PBE0-D3(BJ) on a saddle from the learned potential OrbMol-v2 run on the gas-phase ligand exchange Cu(acac)2 + AlCl3 → Cu(acac)Cl + Al(acac)Cl2, acac: acetylacetonate (remark: not checked against measurements; DFT didn't confirm this saddle) finished: TS electronic energy relative to isolated reactants (doublet surface) = -117.5 kJ/mol
r²SCAN-D4 on a saddle from the learned potential OrbMol-v2 run on gas-phase ligand exchange Rh(hfac)(CO)2 + Al(CH3)3 → Rh(CH3)(CO)2 + Al(hfac)(CH3)2, hfac: hexafluoroacetylacetonate (remark: not checked against measurements; DFT didn't confirm this saddle) finished: E_el(TS) − E_el(separated reactants) for singlet step 2 of 2 = -78.9 kJ/mol
ωB97M-V on a saddle from the learned potential OrbMol-v2 run on homogeneous gas reaction in which Ir(CH2CHCH2)(CO)3 and Si2H6 swap ligands to yield IrH(CO)3 and CH2CHCH2SiH2SiH3 (remark: not checked against measurements; DFT didn't confirm this saddle) finished: E_el(TS) − E_el(separated reactants) for singlet step 1 of 2 = 31.2 kJ/mol
ωB97M-V on a saddle from the learned potential OrbMol-v2 run on insertion reaction Al(CH3)2Cl + SiF2 → Al(SiClF2)(CH3)2 in the gas phase (remark: not checked against measurements; DFT didn't confirm this saddle) finished: E_el(TS) − E_el(separated reactants) for singlet step 2 of 2 = -49.0 kJ/mol